Simulation summary

When N_Si in zinc-blende Si0.5Ge0.5 (space group F-43m) (atomically ordered alloy, net magnetization 1 μB/cell (q = 0), 0 μB/cell (q = -1), metastable structure at q = -1) is calculated with DFT (r2SCAN) (remark: the same atoms are lower as another defect; such values missed their lab check), the reorganization energy in charge state 0, from the optimized geometry of charge state -1 is 0.03 eV, the dimensionless Huang–Rhys coupling constant S for the defect relaxing in charge state 0 from its charge -1 geometry is 1.2, the accepting-mode phonon energy ħΩ for charge state 0, along the 0/-1 configuration coordinate is 27 meV, the reorganization energy in charge state -1, from the optimized geometry of charge state 0 is 0.03 eV, the dimensionless Huang–Rhys coupling constant S for the defect relaxing in charge state -1 from its charge 0 geometry is 1.2 and the accepting-mode phonon energy ħΩ for charge state -1, along the 0/-1 configuration coordinate is 27 meV. We ran LAK on fluorite-type NbH2 (space group Fm-3m) (r2SCAN-optimized geometry) and found that its ⟨vF⟩ is 5.97 ×10⁵ m/s. We ran PW6B95-D3(BJ)//ωB97X-D3(BJ) on the reactant complex of the gas-phase oxidative addition RhCp + HCl → RhHCpCl (S = 1) (remark: not checked against measurements) and found that its enthalpy at 298 K with respect to the infinitely separated reactants is -45.2 kJ/mol. When gaseous O2 (name: oxygen) is calculated with binary-encounter-Bethe (BEB) theory on Hartree-Fock orbitals with an ωB97M-V threshold (remark: not checked against measurements; its ionization threshold is unsure), the total ionization cross section at an incident electron energy of 15 eV is 0.0934 Å², the total ionization cross section at an incident electron energy of 20 eV is 0.430 Å², the total ionization cross section at an incident electron energy of 30 eV is 1.19 Å², the total ionization cross section at an incident electron energy of 50 eV is 2.10 Å², the total ionization cross section at an incident electron energy of 70 eV is 2.49 Å² and the total ionization cross section at an incident electron energy of 100 eV is 2.66 Å². When the reaction HfCp(NMe2)3 → C11H22HfN3* + H* (by C-H scission; HfCp(NMe2)3 = (cyclopentadienyl)tris(dimethylamido)hafnium) at a full inhibitor layer of HCOOH (bound by HCOOH → CHO2* + ½ H2; 7.4 per nm²), less one molecule per cell, on clean (110) surface of tungsten (1.48 nm² surface unit cell) is calculated with r2SCAN+rVV10 (remark: not checked against measurements), the TS energy relative to separated reactants is 0.00 eV, the activation energy from the adsorbed state is 1.04 eV and the shift of the transition-state energy by the inhibitor, inhibited less uninhibited surface, each at its best site is 3.21 eV. We ran scalar-relativistic r2SCAN on an isolated system of one neutral titanium atom and one neutral manganese atom (lowest electronic state found, relative to the separated-atom limit) (remark: not checked against measurements; r2SCAN's free Ti atom has a configuration that isn't the lowest in CCSD(T)) and found that its two-body interaction energy at 1.4 Å separation is 1.889 eV, its two-body interaction energy at 1.5 Å separation is 0.205 eV, its two-body interaction energy at 1.6 Å separation is -0.791 eV and its two-body interaction energy at 1.8 Å separation is -1.338 eV. We ran DFT (r2SCAN) on Be_Al in alpha-Al2O3 (space group R-3c) (q = -1) and found that its average net Bader charge of 3 aluminum atoms at a distance of 3.9 Å from the defect centre is 2.51 e and its Bader effective charge of an individual O atom at a distance of 4.4 Å from the defect center is -1.67 e. When Gd-doped tetragonal (P42/nmc) HfO2 with Gd on 6.25% of cation sites and compensating vacancies on 1.56% of O sites (fully relaxed Hf30Gd2O63 supercell, one special quasi-random structure) is calculated with DFT (r2SCAN) (remark: the same calculation in r2SCAN+rVV10 missed its lab check; the tetragonal cell has distorted in this method), the energy relative to the polar o-phase (Pca2_1) is 36.5 meV per formula unit. When an O atom (bonded to 2 In and 2 Ga; 3.19 Å from the defect) at an O vacancy (charge 0; the missing O was bonded to 3 Ga; nearest metals Ga at 1.4 Å, Ga at 1.5 Å, Ga at 2.3 Å, Ga at 2.7 Å and Ga at 3.4 Å) in amorphous indium gallium oxide with an atomic In:Ga ratio of 1:5 is calculated with HSE06 on r2SCAN geometries (remark: such values missed their lab check; a learned potential made the glass; includes a lasting rearrangement of the glass), the ¹⁷O C_Q is -2.07 MHz. We ran r2SCAN+rVV10 on initially bare Cu(111), after adsorbing 4.6 I per nm² (0.66 nm² cell) and found that its mean Bader charge (added I bonded to 3 Cu, in an hcp hollow) is -0.30 e and its mean I-Cu bond length (added I bonded to 3 Cu, in an hcp hollow) is 2.649 Å. We ran DD-PBE0 on r2SCAN+rVV10 geometries on anatase TiO2 with 1 In for Ti and 1 interstitial Li in 8 formula units (lowest arrangement found, stress-free, space group Cm) (remark: not checked against measurements) and found that its theoretical energy gap is 3.47 eV. We ran r2SCAN+rVV10 on one CO2 molecule in amorphous SiCN:H dielectric whose H atomic fraction is 21% (represented by Si46N32C26H28) (most stable site in a single supercell, center 2.44 Å from the nearest unperturbed host atom, shortest guest–host distance d(C–H) = 2.52 Å, static) (remark: the glass is a bond-switching model; for the intact gas, which may also react with the glass) and found that its highest harmonic frequency of the guest (host atoms fixed) is 2400 1/cm, its 2nd highest harmonic frequency of the guest (host atoms fixed) is 1350 1/cm, its harmonic wavenumber ν̃ of the 3rd highest guest mode in a rigid glass matrix is 630 1/cm, its harmonic wavenumber ν̃ of the 4th highest guest mode in a rigid glass matrix is 610 1/cm, its harmonic wavenumber ν̃ of the 5th highest guest mode in a rigid glass matrix is 140 1/cm and its harmonic wavenumber ν̃ of the 6th highest guest mode in a rigid glass matrix is 100 1/cm. We ran DD-r2SCAN on N_i–Si_Hf in m-HfO2 (most favourable atomic arrangement for each defect charge) (remark: not checked against measurements) and found that its ε(+/−) − Ev is 3.07 eV, its linear pressure coefficient of ε(+1/-1) − E_VBM is 16 meV/GPa and its ∂(E_CBM − ε(+1/-1))/∂P is -8 meV/GPa. When the Si-N cleavage reaction in silicon nitride wet etching by aqueous HF2⁻ (model cluster Si(NH2)2F-NH2) (microsolvated by 3 extra waters, 1 mol/L etchant, associative route, not the most favorable path found) is calculated with r2SCAN-D4/SMD//B3LYP-D4 (remark: this method missed its lab check; ωB97M-V's Si-N barriers are far below those from measured etch rates), the free energy of activation ΔG_act (25 °C, max. rise from reactants or any prior minimum) is 33.5 kJ/mol. We ran DFT (r2SCAN) on N on O's site next to Si on In's site in bixbyite In2O3 (space group Ia-3) (charge +3, C1 symmetry, local vibrational mode: the 2nd highest of 6, shared by the defect's N and Si) (remark: its lab check passed, but had no case like this) and found that its harmonic vibrational wavenumber is 781 1/cm, its harmonic vibrational frequency with the defect's ¹⁴N replaced by ¹⁵N is 769 1/cm and its ω_harm (defect ²⁸Si → ³⁰Si) is 771 1/cm. When an O atom (bonded to 1 In and 3 Zn; 2.94 Å from the defect) at an O vacancy holding one H (charge -1; as H on metal; the missing O was bonded to 3 In and 1 Zn; nearest metals In at 1.7 Å, Zn at 2.0 Å, Zn at 2.2 Å, Zn at 2.7 Å and Zn at 3.0 Å) in amorphous In-Zn oxide (In:Zn = 1:3) is calculated with DFT (r2SCAN) (remark: such values missed their lab check; a learned potential made the glass; it may ionize in a larger cell; metals trap two of the electrons, and in HSE06 such forms are almost never as stable as charge +1), the ¹⁷O C_Q is 4.09 MHz and the ηQ is 0.87. When Br_O in Zn2SnO4 (space group P4122) (occupying Wyckoff position 8d, a site with 3 Zn and 1 Sn contacts averaging 2.04 Å) is calculated with hybrid DFT (HSE06), the d_min(Br–Zn), q = +1 is 2.47 Å and the off-center displacement of Br (charge state +1) is 0.41 Å. When CH3C(O)CHC(CH2)O* on I-precovered Rh(111), 2.5 I nm⁻² (1.57 nm² surface supercell) is calculated with rev-vdW-DF2, the Bader charge on the adsorbate (net) is -0.69 e, the Δφ on adsorption is -0.20 eV and the top harmonic vibrational frequency of the adsorbed species is 3102 1/cm. When a Zr atom (in C9H17N2Zr; bonded to 2 N and 5 C, and to 2 O of the surface) of the adsorbed product of the step O-H* + ZrCp(NMe2)3 → O-Zr(C5H5)(NMe2)2* + HNMe2 on monoclinic ZrO2(-111) hydroxylated to 4.5 bridged OH groups/nm² (adsorbed at a surface density of 0.75 × 10¹⁴ per cm²) is calculated with r2SCAN ΔSCF on r2SCAN+rVV10 geometries (remark: not checked against measurements; the product may have lower forms; less sure for a transition metal in a compound), the core-level Zr 3d5/2 binding-energy shift (relative to Zr bonded to 3 N and 5 C in gaseous ZrCp(NMe2)3) is 0.22 eV, the initial-state part of the Zr 3d5/2 shift (relative to Zr bonded to 3 N and 5 C in gaseous ZrCp(NMe2)3) is 1.14 eV and the final-state (screening) part of the Zr 3d5/2 shift (relative to Zr bonded to 3 N and 5 C in gaseous ZrCp(NMe2)3) is -0.92 eV. We ran r2SCAN+rVV10 on the reaction S-S + HF → S-F + H-S of one molecule with one S-S bond in GeS2 in the amorphous state (at one 2.05 Å bond picked as typical, with the attacked S bonded to 1 S and 1 Ge, and the leaving S to 2 S at an angle of 107° to the bond, at the transition state) (remark: a learned potential made the glass; other bonds change too; the highest of 2 saddles; a higher saddle may lie on the way) and found that its imaginary frequency (rest of the glass fixed) is 921 1/cm, its interatomic distance between the attacked and leaving sulfur atoms is 2.75 Å, its d(S–F) between the attacked atom and the F from the molecule is 1.73 Å, its internuclear distance r from the transferred H to the F of the attacking molecule is 2.80 Å and its distance between the leaving-group sulfur and the transferring hydrogen is 1.74 Å. When a short-circuited TiN(111)/Al0.67Sc0.33N(0001)/TiN(111) capacitor with a wurtzite film and Ti-terminated electrodes (8 cation planes thick, ordered alloy with zigzag chains of the rarer cation, rock-salt TiN strained to fit the film, abrupt single-domain model, with 1 N added for each outermost cation at its top interface, polarized away from the top interface) is calculated with LDA on r2SCAN+rVV10 geometries (remark: the same calculation in HSE06 missed its lab check; the electrode is strained by up to 5.6%; an electrode reconstructed), the electron Schottky barrier height with polarization pointing away from the interface is 1.77 eV, the electron Schottky barrier height with polarization pointing toward the interface is 1.28 eV, the hole injection barrier at the electrode from which the polarization points away is 0.93 eV and the EF − EV at the interface that the polarisation points towards is 1.42 eV. We ran r2SCAN+rVV10 on a 4-atom Pd cluster on graphene (lowest form found, unreacted with the surface) (remark: this method missed its lab check; this method wrongly makes the bulk metal magnetic) and found that its E_form per atom (vs. bulk metal) is 2.13 eV. We ran LAK on r2SCAN geometries on an O atom (bonded to 2 In and 2 Ga; 3.65 Å from the defect) at an O vacancy (charge 0; the missing O was bonded to 2 In and 1 Ga; nearest metals Ga at 1.6 Å, In at 2.0 Å, In at 2.2 Å, Ga at 3.0 Å and In at 3.5 Å) in amorphous indium gallium oxide with an atomic In:Ga ratio of 3:1 (remark: such values missed their lab check; a learned potential made the glass) and found that its ¹⁷O C_Q is 1.78 MHz. When an O atom (bonded to 1 In and 3 Ga; 2.82 Å from the defect) at interstitial H (charge -1; as H on metal; nearest metals Ga at 1.6 Å, Ga at 2.2 Å, Ga at 3.2 Å, Ga at 3.3 Å and In at 3.4 Å) in amorphous 1:4:1 indium-gallium-zinc oxide is calculated with DFT (r2SCAN) (remark: not checked against measurements; a learned potential made the glass; usually not the lowest form at this charge; includes a lasting rearrangement of the glass; without the cell's charged background, about 0.2 eV higher per unit of positive charge; with the core hole its sign may differ), the initial-state chemical shift of the O 1s binding energy from its mean in the defect-free film is 0.58 eV and the initial-state contribution to the O 1s binding energy shift, referenced to the same atom with no defect present is -0.08 eV.